Calculated properties

Formula; Case; Method; WBI of the newly formed Sc–Cl bond
intermediate minimum along the reaction coordinate for Sc–O scission by HCl in the water-solvated Sc2O3 model cluster Sc(OH)2(H2O)-OSc(OH)2(H2O); "3 further explicit waters, etchant at 1 mol/L, its parts already together, a path on which the metal first binds the new group; at this point: with the bond whole and a new group other than water on the metal"; ωB97M-V/SMD//B3LYP-D4; 0.59